formula  symmetry  case  theory  remark  surface energy per unit area [J/m^2]
Co7H  R-3m  (0001) surface  DFT-r2SCAN  -  1.21
NaBaFe3O6  Ia-3  (110) surface  r2SCAN+U  perhaps lowered by a distortion  0.73